Formula	Space group	System	Theory	Remark	Result
wurtzite gallium nitride	-	manganese-indium pair (Mn(Ga)–In(Ga)), charge 0, spin 2, about Cs symmetry, nucleus: Mn with 4 N at 1.92 to 2.03 Å, part of the defect and with the most spin	r²SCAN on HSE06 geometries	not checked against measurements	⁵⁵Mn quadrupole coupling constant C_Q 48.8 MHz
Ge4SeS3	P-1	interstitial O, an ordered alloy	HSE06	a further charge may be stable; a lower state may be missing; this method missed its lab check	most positive stable charge 0.00 e; lowest charge state that is stable -2 e
vitreous Si2N2O	-	reaction Si-O + CH3OH → Si-OCH3 + H-O of one molecule with one Si-O bond, at one 1.61 Å bond picked as typical, with the attacked Si bonded to 3 O and 1 N, and the leaving O to 2 Si at an angle of 114° to the bond	r²SCAN on r²SCAN+rVV10 geometries	not checked against measurements; a learned potential made the glass	initial-state energy (molecule next to the bond) referenced to the free gas and the bare glass 1.99 eV
clean Y2O3(111) slab with the bixbyite structure	-	reaction Y* + 3 HCl(g) + 2 PMe3(g) → Y vacancy holding 3 H + YCl3(PMe3)2(g) at a top Y atom (originally bonded to 5 O), 1.94 nm² cell	RPBE//r²SCAN+rVV10	not checked against measurements	ΔE_overall per atom removed -2.47 eV
hexagonal wurtzite Zn0.67Mg0.33O(0001) slab between the Al-terminated (001) surfaces of two NiAl electrodes shorted together	-	8 cation planes thick, ordered alloy with zigzag chains of the rarer cation, CsCl-type NiAl strained to fit the film, single domain	r²SCAN+rVV10	not checked against measurements; an interface reacted; carriers spilled into the film in r2SCAN+rVV10, so barriers and fields reflect a pinned band edge, not the interface	out-of-plane polarization at the film center normalized to the bulk value 101 %
individual Zr adatom at the Ti(0001) B-step with triangular microfacets	-	-	r²SCAN+rVV10	this method missed its lab check on barriers	migration barrier along the step bottom, by hopping 0.267 eV; step-edge crossing barrier for a downward hop, referenced to the adatom at the upper edge 1.392 eV; step-descent barrier by exchange, from the upper step edge 0.538 eV
CH3I on Si-terminated HfSi(210) (b < c < a setting)	-	-	detailed balance with unit sticking on RPBE//rev-vdW-DF2	the same calculation in rev-vdW-DF2 missed its lab check on binding energies	log10(k_d/s⁻¹) for desorption at 200 °C 11.5; log10(k_d/s⁻¹) for desorption at 300 °C 12.1; log10(k_d/s⁻¹) for desorption at 400 °C 12.4
AlP (F-43m) at a substitutional S doping level of 3.8×10²⁰ cm⁻³ (P-site dopant fraction x = 1.56%)	-	periodic array of neutral dopants, at the undoped r2SCAN lattice, no spin-orbit coupling	LAK on r²SCAN geometries	not checked against measurements	ΔE_C on doping, lowest sublevel of the split edge -0.080 eV; spectral weight of the lowest level of the split conduction band edge 32 %; doping-induced shift of the second-lowest level of the split conduction band edge -0.003 eV; spectral weight of the second-lowest sublevel of the split CBM 67 %
one S atom on free-standing h-BN monolayer with a four-atom pore (one N plus its three neighbours removed) lined by 6 substitutional O	-	at the transition state for passing through	HSE06-D3(BJ) on r²SCAN+rVV10 geometries	a lower path may be missing	net spin magnetic moment μ_s 2 μB; calculated E_gap(Γ) for a sheet supercell of 68 atoms 3.22 eV
germanium-I	-	indium–vacancy pair (V(Ge)–In(Ge)), at the measured lattice, charge 0, spin 1/2, about C2h symmetry, nucleus: Ge with 3 Ge at 2.46 to 2.50 Å and 1 In at 2.87 Å, with the most spin, mean of 2 alike	PBEsol on HSE06 geometries	probably depends on the cell's size; sensitive to the k-mesh	net unpaired spin inside the atomic Voronoi polyhedron 0.064 electrons
single Ti atom adsorbed at a close-packed step of Au(100)	-	-	r²SCAN+rVV10	the adatom is metastable, as it's lower once it enters or rearranges the surface	distance to the nearest Au atom at the step's foot 2.64 Å; net Bader charge at the bottom of the step 1.37 e; absolute Hirshfeld spin magnetic moment at the base of the step 1.53 μB
InSb (F-43m) at a substitutional Te doping level of 2.3×10²⁰ cm⁻³ (Sb-site dopant fraction x = 1.56%)	-	periodic array of neutral dopants, at the undoped r2SCAN+rVV10 lattice, no spin-orbit coupling	LAK on r²SCAN geometries	the same calculation in HSE06 missed its lab check; the sampled k-points may miss some valleys	shift of the absorption edge to higher energy in the dopant-free host with the same number of extra electrons in jellium 0.806 eV; m*_e,opt of the undoped host at matched carrier density with jellium compensation 0.165 m_e; unscreened plasma energy ħω_p of the undoped host at the same electron density in jellium 1.37 eV
the reaction Si3H8* → SiH3SiH2SiH2* + H* on Si-terminated NbSi2(10-12) precovered with 5.2 I per nm²	-	1.53 nm² cell	rev-vdW-DF2	this method missed its lab check on clean surfaces' barriers; the surface itself rearranges; the layer rearranges into a higher form than its reference, and a lower one may exist; any barrier to entering the layer is left out; no saddle, as the path falls straight to the products	energy of the highest point on the proposed path relative to the gas-phase reactant -0.46 eV
wurtzite GaN co-doped with Ca (25% of cation sites) and Nb (12.5% of cation sites)	-	stress-free, one quasi-random Ga30Ca12Nb6N48 cell	HSE06	not checked against measurements	c-axis longitudinal acoustic velocity with piezoelectric stiffening 5.38 km/s
a-SiCN:H with 21 at.% H (modeled as Si46N32C26H28)	-	one Xe atom, at one cell's bottleneck, in a ring of 10 Si, 6 C and 4 N atoms, centred 1.83 Å from the nearest atom of the undisturbed glass, closest contact Xe to H 2.49 Å	r²SCAN+rVV10	the glass is a bond-switching model	length of the activated jump 5.1 Å; largest shift in position of a glass atom from before to after the hop 0.4 Å; single-hop migration barrier from the shallower site (coarser settings) 1.03 eV; single-hop migration barrier from the deeper site (coarser settings) 1.27 eV
Hf on Ru's site in amorphous Ru50Ta50	-	mean over sites	r²SCAN	this method missed its lab check; a learned potential made the glass; only 1 site gave a value; sites were chosen for an easy hop of the host's atom	activation energy offset from ruthenium self-diffusion by vacancy hopping (migration energy difference minus vacancy binding energy) -0.92 eV
hydroxylated m-HfO2(001) with 7.6 bridging OH/nm²	-	band of the antisymmetric Hf-O stretch of O bonded to three Hf (mixed with the skeletal bend at Hf bonded to Cl and four O; Hf-O stretch of O bonded to two Hf; the 2nd highest in wavenumber of 3 such; one mode per cell) at the reacting site after the step O-H* + (O)2HfCl2* → (O)3HfCl* + HCl (earlier: HfCl4 binds at O-H and loses Cl as HCl, then the grafted group loses Cl as HCl to another O-H; one surface proton had also moved), 1.1 nm² cell	rev-vdW-DF2	such values missed their lab check in r2SCAN+rVV10; the product may have lower forms; less sure, as it couples to atoms that were held	harmonic wavenumber 658 1/cm
isolated Zn adatom on Ag(111)	-	-	PBEsol	the same calculation in r2SCAN+rVV10 missed its lab check on barriers	E_d (hopping, easiest direction) 0.074 eV
4H-silicon carbide	-	silicon-silicon pair (Si(C)–Si(C)), 4H polytype, charge +2, Cs symmetry, local vibrational mode: the highest of 3, in a phonon gap	r²SCAN	its lab check passed, but had no case like this	harmonic vibrational frequency shift on substituting ³⁰Si for the defect's ²⁸Si -3.9 1/cm
single Sc atom on freestanding pristine monolayer 1T-HfS2	-	-	rev-vdW-DF2 on r²SCAN+rVV10 geometries	the same calculation in r2SCAN+rVV10 missed its lab check; may not be converged	depth of the deepest binding site below the free-atom energy (positive if bound) 4.41 eV; energy of the transition state for crossing the sheet, with the free atom as zero -1.44 eV
the product complex of the gas-phase silylation Rh(MeCp)(chd) + SiH4 → Rh(SiH3)(chd) + MeCpH	-	singlet; MeCpH: 1-methylcyclopentadiene, chd: 1,3-cyclohexadiene	ωB97X-D3(BJ)	-	entropy difference ΔS vs. free reactants (298 K, 1 bar) -168.3 J/(mol K); total Hirshfeld charge of the reactant 1 fragment 0.16 e
a free-standing (101) film of 8 cation layers cut from polar orthorhombic (Pca21) ZrO2	-	polar axis c, with 3 H2O taken up on each face per 37 Å² cell	one-shot HSE06 on r²SCAN+rVV10 orbitals and geometries	not checked against measurements; includes the effect of the field from its faces' net charge; it may have no barrier to the lower form; only metastable	surface excess energy per unit area relative to the parent crystal and gaseous H2O at 0 K, averaged over both sides 0.082 J/m2; energy with respect to the bulk monoclinic (P21/c) phase and isolated H2O at 0 K 86.2 meV per cation
molybdenum disilicide	I4/mmm	interstitial fluorine atom, most stable site, F taken from HF with release of H2	PBEsol on rescaled r²SCAN geometries	not checked against measurements	energy of solution ΔE_sol (ZPE not included) 5.33 eV; energy of solution corrected for zero-point vibrations using r2SCAN frequencies 5.29 eV
gaseous SbCl3(NHMe2)	-	name: trichloro(dimethylamine)antimony	ωB97M-V//ωB97X-D3(BJ)	-	adiabatic minus vertical energy of the cation (relaxed cation is a loose complex of fragments) -1.08 eV; negative-ion energy change on relaxing from the neutral's geometry -1.49 eV
TiN(001)/a-SiO2/TiN(001) MIM structure with 1.7 added oxygen atoms per nm²	-	Ti atom (bonded to 6 N at 1.98 to 2.37 Å; bonded to the added N; in the electrode's outer plane) at N on O's site (1.9 Å into the amorphous SiO2 from the electrode's outer plane) in a stack	r²SCAN ΔSCF	atoms' shifts narrowly missed their lab check; one small model of the interface	E_B(Ti 2p, with defect) − E_B(Ti 2p, same atom without defect) 0.19 eV
single interstitial Mo atom in a-ZrO2	-	charge 0, mean over cells' lowest sites	r²SCAN	this method missed its lab check; a learned potential made the glass; an electronic state is unsure	first-neighbour distance of the Mo atom 2.10 Å
one Br atom on free-standing monolayer 1H-MoS2 with two S vacancies, one in each face and as close as they can be	-	-	RPBE-D3(0) on r²SCAN+rVV10 geometries	r2SCAN+rVV10 missed the one such barrier measured; bonds of the sheet break open; new bonds form within the sheet; the atom probably desorbs more easily than it passes; partly strain, at r2SCAN+rVV10's lattice constant	barrier height for translocation through the sheet starting from where it lands 4.04 eV
loss of one H atom from adsorbed N2H4 to the Ir(111) surface, leaving NH2NH* and H*, at a CO precoverage of 7.8 per nm²	-	1.03 nm² cell	rev-vdW-DF2	the layer rearranges into a higher form than its reference, and a lower one may exist	d(N–H) at the transition state for the bond being cleaved 1.52 Å; absolute value of the transition-state imaginary frequency, frozen slab 914 1/cm; net adsorbate charge at the transition state from Bader analysis 0.07 e; zero-point vibrational energy correction to the forward reaction barrier -0.21 eV
H interstitial in amorphous In-W-O (In:W = 5:1)	-	165-atom sample no. 2, Fermi level at the conduction band minimum, against ½H2	r²SCAN	a learned potential made the glass; not checked against measurements	formation energy of the energetically most favourable site, charge +1 -1.21 eV; minimum formation energy across sites in the -1 charge state, excluding non-hydride configurations at -1 0.58 eV
zinc selenide	F-43m	cleavage on the (111) plane	r²SCAN	this method missed its lab check; may depend on the slab's thickness; leaves out plastic flow and lattice trapping	minimum Griffith mode-I fracture toughness over crack-front directions 0.326 MPa m^0.5; ideally brittle (Griffith) mode I toughness, maximised over crack front orientation 0.331 MPa m^0.5
antimony telluride	-	recoiling Sb atom, tetradymite structure, bonded to 6 Te, 140-atom cell at 0 K, at r2SCAN+rVV10's lattice, kicked about 3° off [11-20], 43° from pointing at a bonded neighbour, on a line that passes 0.2 Å from the Sb atom 4.3 Å ahead, one trajectory after a recoil of 7.57 eV	PBEsol on r²SCAN geometries	not checked against measurements	trajectory's peak potential energy above that of the defect-free crystal 5.51 eV
β-Si3N4(0001) with NH2 and NH coverages of 6.0 and 6.0 nm⁻²	-	band of the symmetric C-H stretch of CH3 bonded to O (2 modes per cell) at the reacting site after the step N-H* + SiPh(OMe)3 → N-SiPh(OMe)2* + MeOH, 1.5 nm² cell	PBEsol	not checked against measurements; the product may have lower forms	IR intensity per cell with the field normal to the surface 31 km/mol